Computed values

formula	space group	system	theory	remark	result
trigonal Al2Ba3O9Zr	No. 164	-	MACE-MPA-0 (machine-learned potential)	-	elastic stiffness coefficient c44 59.93 GPa; maximum zone-centre vibrational frequency of the computational cell 661.9 cm⁻¹; ν_VRH 0.290; isotropic aggregate VP 6.104 km/s; transverse elastic wave velocity in the polycrystal 3.320 km/s; elastic Debye temperature θD 465.9 K
tetragonal Ag2MgSe4Si	No. 121	-	DFT-PBEsol	without LO-TO splitting	top zone-centre optical mode 402 cm⁻¹
tetragonal CoFe7N2	No. 139	-	PBEsol+SOC	-	N(E) within ~0.2 eV of EF 1.143 states/eV per atom; maximum spin magnetic moment on a single atom 2.963 Bohr magnetons; magnitude of the largest atomic orbital magnetic moment 0.098 Bohr magnetons
Ta2VSi2	P4/mbm	-	PET-OMAD-S (machine-learned potential)	-	V/N 14.7 A^3/atom
Al5B2P2N5	R3m	-	DFT-PBEsol	-	ΔEf -0.83 eV per atom
tetragonal AuNiSn	No. 139	+0.75% [100] uniaxial strain	r²SCAN+rVV10	-	V/N 17.0 A^3/atom
merenskyite (PdTe2)	-	-0.75% [0001] uniaxial strain	DFT-r2SCAN	without LO-TO splitting	top zone-centre optical mode 179 cm⁻¹
Sc6Ga2O	Fm-3m	-	DFT-HSE06	doubtful: it includes the strain energy of another functional's geometry	ΔEf -0.99 eV per atom
trigonal Ag2PbSe2	No. 164	-	DFT-r2SCAN	-	bulk elastic modulus 57 GPa
WMoRu5Cu	Amm2	-	DFT-PBEsol	-	V/N 13.6 A^3/atom
rhombohedral CsN3	No. 166	-	PET-OMat-S (machine-learned potential)	-	elastic stiffness coefficient c11 26.57 GPa; elastic stiffness coefficient c12 12.95 GPa; elastic stiffness coefficient c13 10.10 GPa; elastic stiffness coefficient c33 22.02 GPa; elastic stiffness coefficient c44 -0.40 GPa
tetragonal Br4I2K2Te	No. 139	-	DFT (LDA)	-	harmonic mean of the directional hole effective masses 1.156 m_e; maximum zone-centre vibrational frequency of the computational cell 204.1 cm⁻¹
tetragonal OSSb	No. 139	-	SevenNet-0 (machine-learned potential)	without LO-TO splitting	top zone-centre optical mode 481 cm⁻¹
BeZn7S5Se3	P3m1	-	AM05	-	average electron effective mass 0.16 m_e
monoclinic La4NiPt3Zn2	No. 8	-	DFT-r2SCAN	-	V/N 22.3 A^3/atom
CaMgAgY	F-43m	+3.6% uniaxial strain along [110]	PET-OMat-S (machine-learned potential)	without LO-TO splitting	top zone-centre optical mode 222 cm⁻¹
rhombohedral ordered Sb2S1.5Se0.5Te	No. 160	+5.4% shear deformation between [11-20] and [1-100]	rVV10	without LO-TO splitting	top zone-centre optical mode 245 cm⁻¹
monoclinic AlAu3Ga2O6	No. 12	constrained to the Ag3AlGa2O6 lattice	MACE-MPA-0 (machine-learned potential)	-	lowest optical phonon frequency at Γ (imaginary shown as negative) 77.60 cm⁻¹
orthorhombic ordered AlP0.2As0.8	No. 44	-	DFT-r2SCAN	without LO-TO splitting	top zone-centre optical mode 427 cm⁻¹
hexagonal AuInZr	No. 186	-	r²SCAN+SOC	-	N(E) within ~0.2 eV of EF 0.268 states/eV per atom
tetragonal Cd2SeTe2Zn	No. 119	-	PBEsol+D3	-	G_VRH 16.89 GPa; VRH Young's modulus 45.76 GPa; elastic stiffness coefficient c11 80.71 GPa; elastic stiffness coefficient c12 31.36 GPa; elastic stiffness coefficient c13 45.49 GPa
trigonal C4CrHfSi2	No. 156	-	rMS-RPBEl	-	maximum spin magnetic moment on a single atom 2.122 Bohr magnetons
trigonal AgAl4Cu	No. 156	-	DFT-PBEsol	-	V/N 15.4 A^3/atom
Zr3S5Te	P3m1	+3% uniaxial strain along [11-20], other dimensions held	rVV10	-	lowest optical phonon frequency at Γ (imaginary shown as negative) 19.95 cm⁻¹
tetragonal As5Ti4	No. 87	-	DFT-HSE06	-	V/N 18.2 A^3/atom
tetragonal AuBaGe2Zn	No. 107	-	DFT-HSE06	-	ΔEf -0.41 eV per atom
hexagonal Xe	No. 194	3 GPa	HSE06+D3	without LO-TO splitting	top zone-centre optical mode 80 cm⁻¹
tetragonal MgNSY	No. 123	-	PET-OMat-S+D3(BJ) (machine-learned potential)	without LO-TO splitting	top zone-centre optical mode 386 cm⁻¹
RbLaO2	P63/mmc	-	DFT-PBEsol	doubtful	average electron effective mass 0.78 m_e
trigonal GeInSbSe	No. 156	constrained to the GeGaSbSe lattice	r²SCAN+D3(BJ)	without LO-TO splitting	top zone-centre optical mode 276 cm⁻¹
trigonal BaLu2Se3	No. 164	-	MACE-MPA-0 (machine-learned potential)	-	G_VRH 31.86 GPa; VRH Young's modulus 81.57 GPa; elastic stiffness coefficient c11 101.2 GPa; elastic stiffness coefficient c12 36.09 GPa; elastic stiffness coefficient c13 48.18 GPa; elastic stiffness coefficient c33 89.73 GPa
trigonal S3SnTeV	No. 156	-	r²SCAN+D3(BJ)+SOC	-	calculated band gap Eg 0.00 eV